DFT results

Compound & System & Functional & Remark & Result \\
\hline
reaction of H$_{2}$O with SiH(OH)$_{2}$(NHSiH$_{3}$) in water to give SiH$_{3}$(NH$_{2}$) and SiH(OH)$_{3}$ & undissociated molecules at 1 mol/L in pure water, no explicit solvent & r²SCAN-D4/SMD//B3LYP-D4 & checked against only a few measurements & ΔG$_{rxn}$ at 25 °C -39.5 kJ mol⁻¹ \\
gas-phase dissociative ionization e⁻ + SiH3(iBu) → SiH3 + iBu⁺ (rearranged) + 2 e⁻ & - & r²SCAN-D4//ωB97X-D3(BJ) & not checked against measurements & minimum energy thermochemically required for the reaction at 0 K 9.75 eV \\